Simulation summary

hexagonal molybdenum phosphide, at 4 GPa; DFT (PBEsol); bulk resistivity at room temperature 9.6 μΩ cm